Simulation summary

Within HSEsol, the (100) surface plane of Pb4SnS5 (space group #139) (film thickness 8.5 Å) is found to have a computed smallest direct gap of 1.735 eV.

Within r²SCAN, the Cl_O defect (next to 1 Sn and 1 Zr) in Ba2ZrSnO6 (space group #123) (1-in-24 replacement) (remark: doubtful: it includes the strain energy of another functional's geometry) is found to have a substitution energy of 4.7 eV.

Pt2SeSTe2 (space group #156) was studied in r2SCAN+D3(BJ), where its energy of mixing from PtSTe and PtSeTe in the P-3m1 structure equals 2.012 meV/atom.

Within PBEsol, the (11-20) surface of InGaNSb (space group P3m1) (7.8 Å film) is found to have a computed smallest direct gap of 0.353 eV.

Within HSE06@PBE, the (001) surface plane of GeSi2 (space group #15) (hydrogen-terminated film, 16.2 Å thick) is found to have a computed band gap of 1.2 eV.

Within LDA, the (11-20) surface plane of InAlAs2 (space group #156) (film thickness 4.1 Å) is found to have a surface energy of 0.6 J/m².

Within MACE-MPA-0 (machine-learned potential), Ru3Co (space group #12) is found to have a volume of 13 Å³ per atom.

Within PBE+D3(BJ), Zn2NCl (space group P3m1) is found to have an energy of formation of -0.3 eV per atom.

The (100) surface plane of low cristobalite (SiO2) (film thickness 10.1 Å) was studied in HSE06@PBE, where its ionization potential equals 8.4 eV. Experiment gives SiO2 (amorphous) an ionisation energy of 9.4 eV.

The (100) surface plane of SrCaTi2O6 (space group #121) (film thickness 10.8 Å) was studied in PBE, where its ionization potential equals 6.4 eV.

The (001) surface plane of ZrB12 (space group #225) (film thickness 11.1 Å) was studied in PBE, where its work function equals 5.2 eV.

Within LDA, the (001) surface plane of orthorhombic Mo2C (film thickness 7.8 Å) (remark: doubtful: it includes the strain energy of another functional's geometry) is found to have a surface energy of 3.8 J/m².